Calculated properties

| Compound | Symmetry | Case | Theory | Largest local spin magnetic moment μ_spin [μB] |
|---|---|---|---|---|
| Hf₂ZrVO₈ | Pmm2, no. 25 | at the lattice parameters of Hf₂ZrNbO₈ | revTPSS | 1.060 |